Computed values

r2SCAN+U predicts that a (100)-oriented K<sub>2</sub>Co(HPO<sub>3</sub>)<sub>2</sub>·2H<sub>2</sub>O surface (C2/m, monoclinic) (H-terminated, with K beneath) has a specific surface energy of 0.25 J m-2.

r2SCAN gives a (112)-oriented LaPdIn<sub>5</sub> surface (P4/mmm, tetragonal) (terminated by 2 In, with LaPdIn beneath) a specific surface energy of 0.73 J m-2.